Simulation summary

crystal, system, functional, remark, result
a free-standing (010) film of 6 cation layers cut from non-polar orthorhombic (Pbcn) HfO2, "indexed on a 4.9 × 5.7 × 5.2 Å cell, with 1 H2O taken up on each face per 25 Å² cell", HSE06 on r2SCAN+rVV10 geometries, not checked against measurements; it may have no barrier to the lower form; sensitive to the arrangement of H; only metastable, "abs(E_vac(top face) − E_vac(bottom face)) 0.00 eV; ionization energy shift with respect to the bare film (referenced to the bulk band edge, average of both faces) -0.56 eV"
"freestanding Hf₀.₅Zr₀.₅O₂ membrane with (001) faces and 2 cation layers, derived from the tetragonal P42/nmc polymorph", "indices based on a 3.6 × 3.6 × 5.2 Å unit cell, layered Hf/Zr ordering, 2 adsorbed H₂O per face, 26 Å² surface cell", LDA on r2SCAN+rVV10 geometries, not checked against measurements; it may have no barrier to the lower form; sensitive to the arrangement of H; only metastable, abs(E_vac(top face) − E_vac(bottom face)) 0.46 eV
isolated slab of 5 cation layers cleaved from bulk Fm-3m fluorite CeO₂ parallel to (111), after adsorption of 3 HF per 51 Å² on each of the two surfaces, r2SCAN+rVV10, not checked against measurements; sensitive to the arrangement of H, "abs(E_vac(top face) − E_vac(bottom face)) 0.00 eV; ionization energy shift with respect to the bare film (referenced to the bulk band edge, average of both faces) 1.28 eV"
freestanding rutile-type GeO₂ (P42/mnm) nanosheet with (100) faces and a thickness of 6 cation layers, "cell: 2×2, cell area: 51 Å², HF uptake: 3 per face per cell", PBEsol on r2SCAN+rVV10 geometries, not checked against measurements; sensitive to the arrangement of H, abs(E_vac(top face) − E_vac(bottom face)) 0.52 eV
unsupported (100) nanosheet comprising 6 cationic layers of orthorhombic Pbcn-ZrO₂, "Miller indices referred to a 5.0 × 5.6 × 5.2 Å cell, 1 HF adsorbed per 29 Å² surface cell on each side", PBEsol on r2SCAN+rVV10 geometries, not checked against measurements; the Pbcn crystal isn't quite a minimum; sensitive to the arrangement of H, abs(E_vac(top face) − E_vac(bottom face)) 0.00 eV